First-principles data

Formula & Symmetry & System & Method & Remark & Result \\
\hline
clean Si(100)-p(2×2) with buckled dimers & - & C atom (bonded to H and 2 C; one of 3 alike) of intact adsorbed phenol, surface concentration Γ = 0.85 nm⁻² & PBEsol ΔSCF on r²SCAN+rVV10 geometries & not checked against measurements & core-level C 1s binding-energy shift (relative to C bonded to H and 2 C in gaseous phenol, a mean over 3 such atoms) -1.11 eV \\
second intermediate in the aqueous cleavage of the Si-O bond of SiF3-OSn(OH)3 (a cluster model of a silicate of Sn) by water & - & 3 further explicit waters, in pure water, associative path; at this point: adduct & ωB97M-V/SMD//B3LYP-D4 & - & WBI(Si–O_leaving) 0.76; IAO-derived charge of the silicon center 1.98 e; IAO partial charge of the leaving oxygen atom -1.04 e \\
RuTi & Pm-3m, #221 & vacancy-mediated migration of Au, at a Ru lattice site with a paired Ru vacancy, rich limits bounded by the pure elements or by spontaneously forming vacancies, no competing compounds included & RPBE on r²SCAN geometries & the same calculation in r2SCAN missed its lab check; an upper bound; diffusion in real samples may be far faster & E_a for diffusion, equilibrium c_v, Ru-rich 6.04 eV; E_a for diffusion, equilibrium c_v, Ti-rich 4.56 eV \\
amorphous Si2N2O with 1.7 × 10¹⁴ NH2/cm², 3.4 × 10¹⁴ OH/cm² and 3.4 × 10¹⁴ NH/cm² & - & etch step (*N)(*O)2Si(NH2) + HF(g) → (*O)2SiF(NH2) + *NH (HF breaking the Si-N back bond), Si center, neighbors before reaction O (1.63 Å), O (1.64 Å), N (1.71 Å) and N (1.72 Å), scission of the 1.72 Å bond, 1.18 nm² cell & RPBE//r²SCAN+rVV10 & not checked against measurements; its edge-sharing tetrahedra may be unusually reactive; one patch of a glass that a learned potential made; one site of one small amorphous model; the surface is metastable, as it has a lower form & E_rxn (product minus isolated reactants) -0.12 eV \\
Si dangling-bond site backed by three N and substituted with Sb, near the interface of Si3N4 on the polar orientations of Al0.25Ga0.75N & - & 5.1 Å from the N-face Al0.25Ga0.75N (000-1) interface (interface 2) into the amorphous Si3N4 & HSE & one site in one model & net spin moment, q = +2 0.00 Bohr magnetons; minimum bond length at the Sb atom (Sb–N bond), charge state +2 1.985 Å; IAO atomic charge of Sb for the defect in charge state +2 1.24 e \\
wurtzite Al0.67Sc0.33N(0001) capacitor with short-circuited Pt(111) electrodes & - & 8 cation planes thick, ordered alloy with zigzag chains of the rarer cation, fcc Pt strained to fit the film, abrupt single-domain model, with Al in place of the metal of the electrode's first plane at its top interface, polarized toward the top interface, planes counted from the interface that the polarization points away from & r²SCAN+rVV10 & not checked against measurements; an electrode reconstructed & layer-resolved density of states at E_F for cation layer 7 0.0048 per eV per cation; layer-resolved density of states at E_F for cation layer 8 0.034 per eV per cation \\
monoclinic (P21/c) ZrO2 with V on 3.12% of the cation sites and N on 1.56% of the anion sites & - & stress-free, one quasi-random Zr31VO63N cell & r²SCAN & not checked against measurements & one third of the trace of the optical dielectric tensor 4.95 \\
BAs (F-43m) with Cd on 1.56% of the B sites (5.7×10²⁰ cm⁻³) & - & periodic array of neutral dopants, at the undoped r2SCAN lattice, no spin-orbit coupling & HSE06 on r²SCAN geometries & not checked against measurements; its carriers are neither clearly free nor bound; the valence band edge is ill-defined & theoretical ⟨E⟩ − E_v of the impurity band in the bandgap 0.10 eV; theoretical in-gap impurity band minimum (energy above the VBM) -0.14 eV; theoretical upper edge of the dopant-induced band in the gap with respect to the valence-band maximum 0.32 eV; electron filling of the in-gap dopant band 81 %; fraction of the in-gap impurity band localized on Cd 11 %; contribution of the atoms neighboring Cd to the in-gap impurity band 25 % \\
sphalerite-type GaN with Mg and Ta occupying 8.33% and 4.17% of the cation sublattice, respectively & - & fully relaxed, single Ga42Mg4Ta2N48 SQS & r²SCAN & not checked against measurements & energy referenced to the wurtzite polymorph 53.9 meV per formula unit \\
Ge-doped Pbcn Hf0.75Zr0.25O2 (3.12 cat.% Ge) & - & fully relaxed, single Hf23Zr8GeO64 SQS & GGA-PBEsol & not checked against measurements & energy difference from the polar Pca2_1 phase, E − E(Pca2_1) 56.7 meV per formula unit \\
hydroxylated hexagonal-phase La2O3 (0001) (OH coverage = 10.0 nm⁻²) & - & reaction OH* + tBuOH → OtBu* + H2O (surface group's replacement), 1.20 nm² supercell & RPBE//r²SCAN+rVV10 & not checked against measurements & adsorption energy before reaction, E(adsorbed) − E(separated) -0.17 eV \\
α-cristobalite SiO2(101) with 4.9 single silanols per nm² & - & reaction O-H* + Mn(iPr-amd)2 → O-Mn(iPr-amd)* + HiPr-amd (first ligand exchange; iPr-amd = N,N'-diisopropylacetamidinato), 1.63 nm² cell & r²SCAN+rVV10 & not checked against measurements; a second program differs on some of this step's energies & reaction energy from separated reactants to separated products -0.81 eV; energy of the adsorbed products relative to the separated reactants, before desorption -1.69 eV; desorption energy of the gaseous product 0.87 eV \\
(111) surface of diamond covered with hydrogen except at the reaction site & - & reaction H2O(g) → OH* + H* (dissociative adsorption) at two neighbouring top atoms (bare C and bare C), 0.88 nm² supercell & rev-vdW-DF2//r²SCAN+rVV10 & r2SCAN+rVV10 missed its lab check on barriers; a spin crossing wasn't calculated; a structure isn't fully relaxed; its electronic state is in doubt & activation energy from the adsorbed state 0.28 eV; transition state energy with respect to the isolated reactants -0.06 eV \\
polar orthorhombic (Pca21) HfO2 with Mg on 3.12% of the cation sites and compensating vacancies on 1.56% of the O sites & - & (001) film, +2% biaxial strain, Hf31MgO63 SQS cell, homogeneous polarization switching via Pbcm with O crossing the cation planes & r²SCAN+rVV10 & - & average displacement of the anions with respect to the cations 0.729 Å; mean effective charge of an anion over its switching displacement -2.06 e \\
zinc-blende InP & F-43m & Sn on In's site next to a vacancy of P, charge +1, spin 1/2, about Cs symmetry, nucleus: In with 4 P at 2.55 to 2.57 Å, 7.27 Å from the atom with the most spin, mean of 2 alike & r²SCAN on HSE06 geometries & this charge is never the stable one & net unpaired spin inside the atomic Voronoi polyhedron 0.012 electrons \\
ordered GeSe0.75S0.25 & P-1, #2 & Ti_Ge center, ordered alloy, host site 2i (neighbors: 1 × S, 2 × Se, ⟨d⟩ = 2.53 Å) & r²SCAN+rVV10 with HSE06 band edges & this method missed its lab check on levels & zero-phonon energy for electron capture at a centre of charge +1 0.79 eV \\
polar orthorhombic (Pca21) Hf0.5Zr0.5O2 with Ca on 6.25% of the cation sites and compensating vacancies on 3.12% of the O sites & - & (001) film, +2% biaxial strain, Hf15Zr15Ca2O62 SQS cell, homogeneous polarization switching via Pbcm with O crossing the cation planes & HSE06 on r²SCAN+rVV10 geometries & - & theoretical E_gap (at the transition state) 4.85 eV \\
ZrO2 & Pca21 & K on Zr's site & G₀W₀@r²SCAN + r²SCAN relaxation energies & the host's gap may be too narrow; the carriers probably lie mostly on the host's atoms; not converged with the cell's size; not checked against measurements & E(1+/0) - E_VBM 1.29 eV \\
NTa & P-6m2, #187 & self-supporting film (orientation (0001), thickness 3.03 nm), 21 atomic layers, Ta-terminated on both sides, T = 300 K, transport along [11-20] & PBEsol on rescaled r²SCAN geometries & not checked against measurements; functionals differ widely on its moments & conductance per unit width in the ballistic limit (Fermi energy shifted by -0.2 eV) 11.8 G₀/nm; conductance per unit width in the ballistic limit (Fermi energy shifted by -0.1 eV) 11.1 G₀/nm; conductance per unit width in the ballistic limit (Fermi energy shifted by +0.1 eV) 8.13 G₀/nm; conductance per unit width in the ballistic limit (Fermi energy shifted by +0.2 eV) 7.08 G₀/nm \\
antipolar orthorhombic (Pbca) Hf0.5Zr0.5O2 with uncompensated vacancies on 1.56% of the O sites & - & clamped to the polar phase's (111) plane at +2% biaxial strain, in its own lowest orientation, one quasi-random Hf16Zr16O63 cell & HSE06 on r²SCAN+rVV10 geometries & not checked against measurements & theoretical E_gap (counting any defect levels) 2.43 eV \\
Ir(111)-(2×2)-O (θ = 1/4, fcc sites) & - & O atom (bonded to C, and to 2 Ir of the surface) of intact adsorbed HCHO, surface concentration Γ = 0.98 nm⁻² & PBEsol ΔSCF on r²SCAN+rVV10 geometries & at best metastable, as a reacted form is lower & O 1s BE (vs. E_F, one-point calibration to experiment) 530.77 eV \\
bare α-Al2O3(0001) & - & ligand transfer O* + Hacnac → O-H* + acnac* (acnac = 4-iminopent-2-en-2-olate), which hands acnac to a top Al atom (originally bonded to 3 O), 1.37 nm² cell & HSE06-D3(BJ)//r²SCAN+rVV10 & not checked against measurements & activation energy from the adsorbed state 0.53 eV; TS energy relative to separated reactants -2.16 eV; activation energy of the reverse reaction 0.80 eV \\
amorphous GeO2 & - & one H2 molecule, at one cell's lowest site, centred 3.03 Å from the nearest atom of the undisturbed glass, closest contact H to O 2.83 Å, at rest & r²SCAN+rVV10 & a learned potential made the glass & highest harmonic frequency of the guest (host atoms fixed) 4360 cm^-1; harmonic vibrational frequency of the guest's 2nd highest mode with the glass atoms frozen 330 cm^-1; 3rd highest guest harmonic frequency in the frozen-host approximation 190 cm^-1; rigid-host harmonic frequency ω of guest mode 4 (in descending order of frequency) 170 cm^-1; rigid-host harmonic frequency ω of guest mode 5 (in descending order of frequency) 130 cm^-1 \\
the reaction Mo((CH3)3CN)2Cl2* → Mo((CH3)3CN)Cl2* + (CH3)3CN* on Mo(110) precovered with 24.0 B per nm² & - & 1.75 nm² cell & rev-vdW-DF2 & the barrier may be far too high, as the path may not begin at the reactant's lowest pose; the search may have missed a lower arrangement of the layer & Mo-N separation at the saddle point for the dissociating bond 3.23 Å; rigid-slab imaginary frequency at the first-order saddle point, given as a positive number 127 cm^-1; Q_ads^TS (Bader, net) -0.52 e; ZPE difference between transition state and initial state -0.12 eV \\